Computed values

PBEsol predicts that Ga$_{2}$Al$_{2}$AsSb$_{3}$ (P3m1) has a softest optical mode frequency at q = 0 (negative if unstable) of 38.10 1/cm.
LDA predicts that 3R-AgInO$_{2}$ (-2.4% uniaxial strain along [1-100]) has a softest optical mode frequency at q = 0 (negative if unstable) of 76.84 1/cm.
SOGGA gives LiSrSb (P4/nmm) a softest optical mode frequency at q = 0 (negative if unstable) of 73.55 1/cm.
PBEsol predicts that Sr$_{3}$SnO$_{4}$ (Amm2) has a softest optical mode frequency at q = 0 (negative if unstable) of -215.5 1/cm, an ε$_{∞}$ (isotropic average) of 5.257 and a long-wavelength index of refraction (isotropic average) of 2.293.